First-principles data

DFT (PBEsol) run on RuNb (P-6m2), lattice parameters set to MoRu values finished: density of states within about 0.2 eV of the Fermi level = 1.036 states/eV per atom, mean Fermi velocity = 4.630 10⁵ m/s